Calculated properties

## TiGeO4 in Cmmm, (010) in-plane biaxial strain of +1%, no out-of-plane cell relaxation
GW (G0W0 from PBE) results
computed smallest direct gap: 2.775 eV